Calculated properties

Ru(cyclo-C(CHCH3)CHCHCHCHCH)(CH2CHCHCH2)(ads) on Ru(10-11) | rev-vdW-DF2 (remark: this method missed its lab check; a bond is so stretched that an adsorbate may be little more than its pieces) | ΔE_f (vs. Ru(s), CH4(g), H2(g)): 8.10 eV
CHCNCH on the (111) surface of iridium | RPBE//rev-vdW-DF2 (remark: the same calculation in rev-vdW-DF2 missed its lab check) | formation energy relative to CH4(g), NH3(g) and H2(g): 5.13 eV
adsorbed CH3CNCH2 on Al/Rh-terminated RhAl(110) | RPBE//rev-vdW-DF2 (remark: the same calculation in rev-vdW-DF2 missed its lab check) | formation energy relative to CH4(g), NH3(g) and H2(g): 4.99 eV
substitutional Cl at the O site in a-InGaZnO with In:Ga:Zn = 1:2:1, averaged over sites, E_F = CBM, ½Cl2 and ½O2 references | DFT-r2SCAN (remark: a learned potential made the glass; not checked against measurements; some of its traps are shallow in r2SCAN, and may ionise in a larger cell) | energy required to form the defect in charge state -1: 3.02 eV
Rh(acac)(CO) on Rh(211), acac: acetylacetonate | RPBE//rev-vdW-DF2 (remark: the same calculation in rev-vdW-DF2 missed its lab check) | reaction energy to form it from solid rhodium and gaseous CH4, H2O and H2: 7.38 eV
cyclo[CH2CH2CH2CHCHCH] adsorbed on Mo/Si-terminated tetragonal MoSi2(110) | RPBE//rev-vdW-DF2 (remark: the same calculation in rev-vdW-DF2 missed its lab check) | formation energy (reference species: CH4(g), H2(g)): 6.71 eV
H_i near the a-SiO2/a-InGaZnO4 interface, 0.6 Å into the amorphous InGaZnO4 from interface 2, bonded to 1 O at charge +1, bonded to 1 O at charge -1, Fermi level at the VBM of amorphous InGaZnO4, against H2 molecules | DFT-HSE06 (remark: one site in one model; the H stays a proton, with its electrons on the stack's own atoms; its depth differs with its charge; not checked against measurements) | formation energy of the -1 charge state: 3.25 eV
interstitial fluorine in amorphous InGaZnO4 quenched at 3 K/ps, site of a three-coordinate fluoride anion at charge -1, F bound to two Zn atoms at 2.01 and 2.44 Å and one In at 2.10 Å, Fermi energy at the conduction band edge, with respect to ½F2 | DD-PBE0 (remark: a learned potential made the glass; not checked against measurements; one site in one model) | energy required to form the defect in charge state -1: -3.59 eV
O interstitial in amorphous In-Ga-O (In:Ga = 2:1), at a site where it rests at charge 0 as a peroxide ion, with O bonded to Ga at 2.02 Å, Ga at 2.02 Å, In at 2.30 Å, and O bonded to In at 2.20 Å, In at 2.21 Å, Fermi level at the conduction band minimum, against ½O2 | DFT-HSE06 (remark: a learned potential made the glass; not checked against measurements, and a related check on crystals missed; a single hole may be bound too weakly; one site in one model) | energy required to form the defect in charge state -1: 0.64 eV
SiH2Br adsorbed on Si-terminated Mo3Si(110) | optB88-vdW//rev-vdW-DF2 (remark: the same calculation in rev-vdW-DF2 missed its lab check) | formation energy relative to SiH4(g), HBr(g) and H2(g): -2.00 eV
cyclo[CCHCHCHCH] adsorbed on Si-terminated CoSi2(111) precovered with 16.1 Si per nm², 1.12 nm² cell | r2SCAN+rVV10//rev-vdW-DF2 (remark: the same calculation in rev-vdW-DF2 missed its lab check on clean surfaces) | formation energy (reference species: CH4(g), H2(g)): 6.51 eV | ΔE_ads relative to the clean surface (positive = weaker adsorption): 0.26 eV
SiBr2CH3 adsorbed on W(110) | optB88-vdW//rev-vdW-DF2 (remark: the same calculation in rev-vdW-DF2 missed its lab check; some starts fell apart, so it may be short-lived) | formation energy (gas-phase reference states: CH4, SiH4, HBr, H2): -3.63 eV